## Cl2 S8 V1 W4 (P-3m1)
r²SCAN+rVV10 results
density: 6.68 g/cm³
energy above competing phases: 30 meV/atom
cohesive energy: 5.44 eV/atom

## Tl2SnTe2 (R-3m)
HSE06 results
calculated least direct gap: 0.52 eV

## I3 Ru1 Y3 (P2_1/m)
r²SCAN+rVV10 results
volume: 31.5 Å³/atom

## Mn1 P1 Rh1 (P4/nmm)
r2SCAN results
volume: 14.0 Å³/atom

## RaSr2TeO6 (R3m)
r2SCAN results
density: 6.52 g/cm³
energy above competing phases: 58 meV/atom
cohesive energy: 4.91 eV/atom

## Cl1 Eu1 P1 Yb1 (P-3m1)
r2SCAN results
formation energy: -1.89 eV/atom

## H4 O4 Pb1 (I4_1)
r²SCAN+rVV10 results
density: 5.54 g/cm³
energy above competing phases: 53 meV/atom
cohesive energy: 3.65 eV/atom

## Ni2 S4 Sn1 (Cmmm), element: Ni
PBEsol+U+V results
mean U by linear response: 6.96 eV
mean V to the ligands by linear response: 0.46 eV
d share of the valence-band top by PBEsol+U+V: 5 %